Computed values

Compound	Case	Theory	Remark	E_rel (refs. bulk P42/mnm rutile and free HF, 0 K) [meV per cation]
a free-standing (110) film of 4 cation layers cut from rutile (P42/mnm) TiO2	2×1 cell, with 4 HF taken up on each face per 38 Å² cell	r2SCAN+rVV10	not checked against measurements; these methods wrongly put other TiO2 phases below rutile	-272.8